Simulation summary

[r²SCAN] Ca2Lu3Zn2N5 [I4/mmm]: shear modulus = 76 GPa, Young's modulus = 186 GPa
[GGA-PBEsol] ordered Zr0.75Ti0.25Pt [P1]: shear modulus = 53 GPa, Young's modulus = 145 GPa
[r2SCAN+rVV10] Sn3TeSe2 [Pnma]: shear modulus = 17 GPa, Young's modulus = 43 GPa
[r2SCAN+rVV10] MgCdTeSe [R3m]: shear modulus = 15 GPa, Young's modulus = 40 GPa
[r2SCAN+rVV10] InPCl8 [I-4]: shear modulus = 4 GPa, Young's modulus = 11 GPa
[r2SCAN+U] V4WO9 [P-1]: shear modulus = 57 GPa, Young's modulus = 147 GPa
[r²SCAN] ordered CaYScZr0.5Ti0.5O6 [Pc]: shear modulus = 92 GPa, Young's modulus = 235 GPa
[r²SCAN] SrW4C4 [I4/m]: shear modulus = 86 GPa, Young's modulus = 227 GPa
[r2SCAN+rVV10] Rb4Th2(P2Se6)3 [P-1]: shear modulus = 11 GPa, Young's modulus = 30 GPa
[r²SCAN] HfZrRuPtSb2 [Pmm2]: shear modulus = 69 GPa, Young's modulus = 180 GPa
[r2SCAN+rVV10] Rb2ZnGeTe4 [C2/c]: shear modulus = 7 GPa, Young's modulus = 19 GPa
[r²SCAN] Os2VSi [Fm-3m]: shear modulus = 158 GPa, Young's modulus = 406 GPa